## Cu_4 cluster on the clean RuO2(110) surface, unreacted with the surface
RPBE results
remark: the same calculation in r2SCAN+rVV10 missed its lab check; the slab's magnetism may be an artefact
energy of the heaped or upright form less the flat-lying form: 0.56 eV

## 3-atom Ru cluster on TiN(111) terminated by a complete O layer at the positions of the next N layer, unreacted with the surface
r2SCAN+rVV10 results
remark: this method missed its lab check; its magnetic state differs between methods; an idealized termination
energy of the heaped or upright form less the flat-lying form: 0.15 eV